formula  symmetry  case  functional  remark  result
trigonal BaSr₂Al₂MoO₉  #164  -  DFT-LDA  doubtful: it includes the strain energy of another functional's geometry  formation energy referenced to the P-3m1 phases of Sr₃Al₂MoO₉ and Ba₃Al₂MoO₉ 10.05 meV/atom
MgZnSSe  R3m  at 1.5 GPa  r2SCAN meta-GGA  -  computed min. direct gap 2.279 eV
tetragonal Ga₂SiSe  #122  -  GGA-PBEsol  -  wavenumber of the lowest-lying optical phonon at the Brillouin zone centre (negative if imaginary) 66.04 cm^-1; Tr(κL)/3 at 300 K 11.38 W/m-K; κL perpendicular to c at 300 K 11.83 W/m-K; phonon thermal conductivity along the c-axis at 300 K 10.48 W/m-K; directionally averaged lattice thermal conductivity at 300 K without isotope scattering 11.78 W/m-K
CaInSiH  P3m1  on the lattice of CaInGeH  r2SCAN meta-GGA  without LO-TO splitting  highest-frequency Γ mode without LO–TO splitting 1139 cm^-1
monoclinic Ga₃AlSeTe₅  #8  -  PET-OMat-S (machine-learned potential)  -  heat of formation -0.39 eV atom⁻¹
tetragonal ScHf₂NbO₈  #82  -  GGA-PBEsol  -  wavenumber of the lowest-lying optical phonon at the Brillouin zone centre (negative if imaginary) 89.82 cm^-1; mean high-frequency relative permittivity 5.520; n_avg (long-wavelength limit, mean over directions) 2.349; double refraction (ne − no) -0.127
monoclinic AuGeAs₂  #12  at 5 GPa  HSE06 hybrid DFT  -  wavenumber of the lowest-lying optical phonon at the Brillouin zone centre (negative if imaginary) 39.48 cm^-1
tetragonal YCuSn  #129  -  WC  -  computed Eg 0.00 eV
trigonal KAgTiF₆  #149  -  GGA-PBEsol  -  cell volume per atom 17.4 A^3/atom
tetragonal SrNiSi  #129  -  HSE12s  without LO-TO splitting  highest-frequency Γ mode without LO–TO splitting 350 cm^-1
monoclinic Rb₂TlCO₃F  #11  -  SevenNet-0 (machine-learned potential)  -  Γ-point frequency of the computational cell's topmost phonon branch 1426 cm^-1
tetragonal Hf₈AlPb₃  #89  -  PET-OMat-S (machine-learned potential)  -  VRH shear modulus G 63.97 GPa; VRH Young's modulus 156.9 GPa; Γ-point frequency of the computational cell's topmost phonon branch 313.9 cm^-1; formation energy referenced to the I4/mcm phases of Hf₂Pb and Hf₂Al -28.71 meV/atom; Poisson's ratio (Voigt–Reuss–Hill average) 0.226; vL (polycrystal) 3.787 km s⁻¹